Computed values

r²SCAN+rVV10 predicts that triclinic FeC3O3S in P-1 has a magnetic moment per atom of 0.0 μB per atom.

r2SCAN gives Ba4Ag3Zn in Pmm2 a 5p-projected electron count per Ba site in the occupied bands of 6.0, a normalized first moment of the occupied Ba 5p projected density of states about E_F of -14.45 eV, a 4d-projected electron count per Ag site in the occupied bands of 9.9, a normalized first moment of the occupied Ag 4d projected density of states about E_F of -4.97 eV, a 3d-projected electron count per Zn site in the occupied bands of 10 and a normalized first moment of the occupied Zn 3d projected density of states about E_F of -7.34 eV.

r2SCAN predicts that Zr2Fe12As7 in Pm has a 4p-projected electron count per As site in the occupied bands of 4.0 and a normalized first moment of the occupied As 4p projected density of states about E_F of -5.05 eV.

r²SCAN+rVV10 shifted to the HSE06 gap predicts that monoclinic Tl2SeS4 in C2/m has a calculated onset energy in excess of the band gap E_g of 0.51 eV, a photon energy at which the direct absorption coefficient reaches 10 μm⁻¹ of 1.93 eV, an absorption coefficient at 589 nm from direct transitions of 27 per μm and a limiting efficiency of a 0.5-micrometre-thick solar cell based on the direct absorption spectrum of 18.0 %.

r2SCAN predicts that orthorhombic CaLa2NpN4 in Fmm2 has a 5f-projected electron count per Np site in the occupied bands of 3.8, a mean energy of the filled neptunium 5f states measured from the valence band edge of -1.03 eV, a 2p-projected electron count per N site in the occupied bands of 4.0 and a mean energy of the filled nitrogen 2p states measured from the valence band edge of -2.48 eV.

r²SCAN+U gives MnPaReO6 in P-31c a saturation magnetic polarisation J_s of 0.30 T.

r²SCAN+U predicts that rhombohedral BaSr7CoFe7O24 in R3m has a Ba 5d partial density of states at the Fermi level per eV per Ba atom of 0.002, a Sr 4d partial density of states at the Fermi level per eV per Sr atom of 0.002, a Co 3d partial density of states at the Fermi level per eV per Co atom of 0.10, a Fe 3d partial density of states at the Fermi level per eV per Fe atom of 0.11 and an O 2p partial density of states at the Fermi level per eV per O atom of 0.16.

r2SCAN predicts that Ti5FeIr6 in Immm has an intraband plasma frequency of 3.65 eV, a v_F,rms of 4.07 ×10⁵ m/s, a resistivity–mean free path product (ρλ) of 16.8 ×10⁻¹⁶ Ω m², a lowest free-carrier plasma energy of 2.54 eV, a maximum plasma energy ħω_p of 4.95 eV and a ρλ product along the best axis of 9.01 ×10⁻¹⁶ Ω m².